Within r2SCAN on r2SCAN+rVV10 geometries, a surface Ru atom (bonded to 9 Ru, and to C of the adsorbate; level with the adsorbate-free surface's top heavy atom; one of 2 alike) beside intact adsorbed C2H2 on bare Ru(0001) (coverage 0.99 per nm²) is found to have a Bader charge of Ru (ground state) of 0.09 e and a Bader charge of Ru (with the core hole, counting its charge) of -0.20 e.